Computed values

We ran LC-ωPBE-D3(BJ)/SMD//B3LYP-D4 with no outer waters on the aqueous conversion of [Ge(C4H4O6)(H2O)] (distorted trigonal pyramidal, singlet, ligand bound by 1 alcohol O and 1 carboxyl O, protonated at alcohol O and carboxyl O) to [Ge(C4H5O6)(OH)(H2O)] (seesaw, singlet, ligand bound by 1 alcohol OH and 1 carboxyl O, protonated at alcohol O, carboxyl O and coordinated alcohol O) (balanced by liquid water; ligand, in any protonation state: L-tartrate) (remark: not checked against measurements) and found that its standard Gibbs free energy change at 25 °C is 30.8 kJ/mol.
When the reaction O-SiHCl2* + O → O-SiCl2* + OH (hydrogen abstraction by a radical; following O-H* + SiHCl3 → O-SiHCl2* + HCl; the grafted Si is bonded to one O of the surface) on α-cristobalite SiO₂(101) slab with 4.9 single Si–OH groups per square nanometer of surface (calculated in a cell of 1.63 square nanometers) is calculated with rev-vdW-DF2//r2SCAN+rVV10 (remark: not checked against measurements; other bonds change too), the final-state energy with the by-product desorbed, referenced to the isolated reactants is -0.59 eV.
We ran r2SCAN+rVV10//rev-vdW-DF2 on the surface step Ti(CH₃)Cl₃* + H* → Ti(CH₃)Cl₂* + HCl* on the Al-terminated Al₃Ti(110) surface carrying 17.1 preadsorbed H per nm² (1.4 nm² of surface per periodic cell) (remark: the same calculation in rev-vdW-DF2 missed its lab check on clean surfaces' barriers; the barrier may be too high, as the path starts above the reactants' lowest state; the surface itself rearranges; the layer rearranges into a higher form than its reference, and a lower one may exist; the search may have missed a lower arrangement of the layer; a lower path, on which other bonds change too, may exist) and found that its barrier height from the separately adsorbed reactants is 2.41 eV.
When a Si atom (in SiH3; bonded to 3 H, and to Si of the surface) of reacted Si2H6 (split into SiH3 (on Si) and ClH3Si (with Cl from the slab, with no bond to the surface)) on Si(111), with one Cl on each top Si atom (coverage 0.87 per nm²) is calculated with PBEsol ΔSCF on r2SCAN+rVV10 geometries (remark: its lab check passed, but had no case like this; other products may be lower), the Si 2p3/2 core-level binding energy (CLBE, from the surface's pre-adsorption vacuum level, aligned to one measured peak) is 105.14 eV and the Si 2p3/2 relative binding energy (substrate line set to zero) is 0.00 eV.
We ran r2SCAN with a full core hole on an O atom (neighbours Zn at 1.95 Å (which has 4 O), Zn at 1.99 Å (4 O), Zn at 1.99 Å (4 O), Zn at 2.05 Å (5 O)) in a-InZnO (In:Zn = 1:5) (pristine structure from quench run 5, 1 eV line broadening, absolute energy scale set by the measured peak of ZnO) (remark: such values missed their lab check; a learned potential made the glass) and found that its photon energy at which the O K-edge absorption cross section first reaches 0.25 Mb is 532.18 eV, its O K-edge XAS centroid (528–548 eV) is 538.90 eV, its O K-edge XAS peak position (1st of 3 peaks) is 534.5 eV, its energy of the 2nd of 3 maxima in the oxygen K-edge X-ray absorption spectrum is 537.7 eV and its O K-edge XANES peak position (peak 3 of 3) is 542.4 eV.
When an N atom (bonded to 2 C and Zr, and to Zr of the surface; one of 2 alike) of intact adsorbed Zr(NEtMe)4 on hydroxylated m-ZrO₂(1̄11) at a bridging OH coverage of 4.5 nm⁻² (θ = 0.75 nm⁻²) is calculated with HSE06 ΔSCF on r2SCAN+rVV10 geometries (remark: its lab check passed, but had no case like this; a bond of the surface opens), the N 1s core-level binding energy (CLBE, from the surface's pre-adsorption vacuum level, aligned to one measured peak) is 402.26 eV.
When a complex of a B substitutional on Al and a Ca substitutional on Al (BAl–CaAl) in AlN (charge -1, Cs symmetry, local vibrational mode: the highest of 3, mainly a stretch of N-B) is calculated with r2SCAN meta-GGA, the wave number within the harmonic approximation is 1110 cm⁻¹, the harmonic vibrational frequency with the defect's ¹¹B replaced by ¹⁰B is 1143 cm⁻¹ and the harmonic wavenumber after ¹⁴N → ¹⁵N isotope substitution at an N site 1.45 Å from the defect B atom is 1097 cm⁻¹.
We ran r2SCAN meta-GGA on Re [P63/mmc] (in tension along [2-1-10], other stresses relaxed) (remark: not checked against measurements; in r2SCAN the structure is unstable, or nearly so, even before it's strained; the structure may change to another form before the highest stress; earlier instabilities weren't tested) and found that its engineering strain at the peak of the tensile stress–strain curve is 14.2 %.
When (0001)-oriented wurtzite ZnO between short-circuited (110)-oriented NiAl electrodes (8 cation planes thick, CsCl-type NiAl strained to fit the film, abrupt single-domain model, at the interface that the polarization points toward) is calculated with r2SCAN+rVV10 (remark: not checked against measurements), the areal density of Zn(film)–Ni(electrode) contacts is 11.1 per nm², the minimum Zn(film)–Ni(electrode) interatomic distance d_min is 2.46 Å, the mean contact distance between the film's zinc and the electrode's nickel atoms is 2.59 Å, the areal density of Zn(film)–Al(electrode) contacts is 11.1 per nm², the minimum Zn(film)–Al(electrode) interatomic distance d_min is 2.73 Å and the mean contact distance between the film's zinc and the electrode's aluminum atoms is 2.79 Å.
We ran r2SCAN meta-GGA on the P interstitial (Pᵢ) in Ti [P6₃/mmc, No. 194] (energetically favored site, phosphorus surrounded by 6 Ti, supplied by PH₃ decomposition giving off H₂) (remark: not checked against measurements) and found that its heat of solution without zero-point correction is -1.14 eV and its ZPE-corrected solution energy is -1.31 eV.
When interstitial Pd in Ge4Se3S [P-1] (an ordered alloy) is calculated with DD-RSH-CAM (remark: a lower state may be missing; a further charge may be stable; a charge may not be stable; this method missed its lab check), the most positive stable charge is 2 e.
We ran PBEsol on r2SCAN geometries on Ti on Hf's site (3.2 Å into the monoclinic HfO2(010) from the electrode's outer plane; nearest its centre are Ti at 0.0 Å, O at 1.9 Å and O at 1.9 Å) in a stack of monoclinic HfO₂(010) film with Mo(110) top and bottom electrodes and 5.6 × 10¹⁴ cm⁻² of extra oxygen (remark: atoms' shifts narrowly missed their lab check; one small model of the interface) and found that its change in O 1s binding energy on introducing the defect (initial-state model, 2-atom average at 1.9 Å from the defect centre) is 0.15 eV, its defect-induced O 1s BE shift in the initial-state approximation (one atom, 2.0 Å from the defect center) is -0.03 eV, its defect-induced O 1s XPS binding energy shift in the initial-state approximation for the one atom of the lower-valued of 2 types located 2.1 Å from the center of the defect is -0.09 eV, its defect-induced O 1s core-level binding energy shift (initial-state approximation, mean of 2 atoms at 2.1 Å from the defect centre, higher-valued of 2 groups there) is 0.01 eV, its defect-induced O 1s BE shift in the initial-state approximation (one atom, 2.3 Å from the defect center) is -0.14 eV and its defect-induced Hf 4f BE shift in the initial-state approximation (one atom, 3.2 Å from the defect center) is -0.09 eV.
When a complex of a C substitutional on O and a Ta substitutional on Hf (CO–TaHf) in m-HfO₂ (global-minimum configuration found for each charge state) is calculated with DD-r2SCAN (remark: the supercell may bias an open shell's anisotropy; not checked against measurements), the lowest of the three principal elastic dipole components, charge -2, Fermi level pinned to the VBM (positive = lattice dilation) is 2.5 eV, the middle principal elastic dipole moment at charge -2, Fermi level at VBM (sign convention: positive expands the crystal) is 6.2 eV and the elastic dipole tensor, max. principal value (q = -2, E_F at VBM, > 0 for expansion) is 15.0 eV.
We ran r2SCAN ΔSCF on a Zn atom (neighbours O at 1.93, 1.93 and 2.06 Å; H at 1.74 Å; nearest metal Zn at 2.76 Å; 1.74 Å from the defect) at interstitial H (charge -1; as H on metal; nearest metals Zn at 1.7 Å, Zn at 1.8 Å, Zn at 2.3 Å, Zn at 2.4 Å and Zn at 2.7 Å) in a-GaZnO (Ga:Zn = 1:1) (remark: not checked against measurements; a learned potential made the glass; usually not the lowest form at this charge; includes a lasting rearrangement of the glass; without the cell's charged background, about 0.2 eV higher per unit of positive charge) and found that its Zn 2p XPS binding energy shift vs. the mean over Zn atoms in the defect-free film is 0.08 eV.
We ran rev-vdW-DF2 on Cu(hfac)(cod) adsorbed on Al-terminated θ-CuAl2(001) precovered with 3.8 CH3 per nm² (1.83 nm² cell, cod: 1,5-cyclooctadiene, hfac: hexafluoroacetylacetonate) (remark: this method missed its lab check on clean surfaces; the surface itself rearranges; a bond is so stretched that an adsorbate may be little more than its pieces; an adsorbed state may be short-lived; it may split as it lands; the search may have missed a lower arrangement of the layer) and found that its adsorption energy (negative values indicate binding) is -3.36 eV.
We ran r2SCAN+rVV10 on a 2-atom Fe cluster on TiN(111) capped by 1 ML F occupying the N sites of the following layer (most favorable lying-down configuration) (remark: an idealized termination) and found that its d_min(Fe-Fe) in the cluster is 2.17 Å, its nearest-neighbour distance to surface F is 2.05 Å, its Bader charge transfer from the cluster to the support (positive when the cluster loses electrons) is 0.87 e, its sum of the Hirshfeld spin moments of the cluster atoms is 6.9 Bohr magnetons and its E_adh, frozen free-cluster reference (positive = bound) is 0.59 eV.
We ran PBE0-D3(BJ)/SMD//B3LYP-D4 with no outer waters on the aqueous conversion of [Fe(C5H7O2)2(H2O)2]⁺ (octahedral, sextet, ligand bound by 4 carbonyl O) to [Fe(C5H7O2)2(H2O)]⁺ (trigonal bipyramidal, sextet, ligand bound by 4 carbonyl O) (balanced by liquid water; ligand, in any protonation state: acetylacetonate) (remark: not checked against measurements) and found that its standard Gibbs free energy change at 25 °C is 18.8 kJ/mol.
We ran PBEsol on HSE06 geometries on a complex of a Ge substitutional on Al and a N substitutional on O (GeAl–NO) in sapphire (Al₂O₃) (charge -1, spin 1/2, about C1 symmetry, nucleus: Al with 6 O at 1.82 to 1.99 Å, 3.59 Å from the atom with the most spin) (remark: this charge is never the stable one) and found that its aluminum-27 nuclear quadrupole coupling eQV_zz/h is -3.20 MHz and its Voronoi atomic spin population ρ is 0.003 electrons.
When the elementary step SiH₄* + Cl* ⟶ SiH₃* + HCl* on Cl-precovered Rh(211) at 5.6 Cl per nm² (1.07 nm² of surface per periodic cell) is calculated with optB88-vdW//rev-vdW-DF2 (remark: the same calculation in rev-vdW-DF2 missed its lab check on clean surfaces' barriers; an adsorbed state may be short-lived; only an estimate, as no saddle converged), the reverse reaction barrier with respect to separately adsorbed products is 1.88 eV.
We ran PBEsol + Kubo-Greenwood on randomly placed interstitial O atoms in CoSi [P2₁3, No. 198] (c = 6.2/100 per lattice site, FM starting guess, static ions, averaged over current directions, 1/ρ = 1/ρ_↑ + 1/ρ_↓) (remark: not checked against measurements; spin mixing could raise it; unreliable and perhaps mostly an artifact, as the method gives even the perfect crystal a sizable resistivity; the host has few or slow carriers, so it may be off severalfold) and found that its electrical resistivity in the T → 0 limit is 438 μΩ-cm and its residual resistivity per unit defect concentration is 70 μΩ cm per % of sites.
We ran r2SCAN with semicore states on an O atom (bonded to 3 In and 1 Zn at 2.08 to 2.40 Å) in In-Ga-Zn oxide (amorphous, 5:1:6 metal atomic ratio) (quenched sample no. 7, free of defects) (remark: such values missed their lab check; a learned potential made the glass) and found that its C_Q(¹⁷O) is 3.60 MHz.
When initially adsorbate-free hexagonal La₂O₃(0001) bearing 5.8 adsorbed HCl per nm² (simulation cell with a 1.20 nm² cross-section parallel to the surface) is calculated with r2SCAN+rVV10 (remark: a rebuilt layer, which a real surface needn't reach; from a provisional projection), the Cl-La ICOHP (avg.), added Cl attached to 3 La is -2.31 eV and the ⟨ICOBI⟩(Cl–La), added Cl, CN_La = 3 is 0.36.
When an In atom (bonded to 6 O; to 5 O without the defect; 3.38 Å from the defect) at an O vacancy holding two H (charge +2; as one H on metal and a hydroxyl; the missing O was bonded to 1 In and 2 Zn; nearest metals Zn at 1.7 Å, In at 2.1 Å, Zn at 2.5 Å, In at 3.4 Å and In at 3.5 Å) in a-InZnO (In:Zn = 2:1) is calculated with HSE06 on r2SCAN geometries (remark: such values missed their lab check, which had only other elements; a learned potential made the glass), the indium-115 quadrupolar coupling C_Q is -303 MHz.
When B trapped at a vacancy of Au in AuAl2 [Fm-3m] (B next to 8 Al) is calculated with r2SCAN meta-GGA (remark: rough, from a coarse k-mesh), the relaxation volume is -16.8 Å3.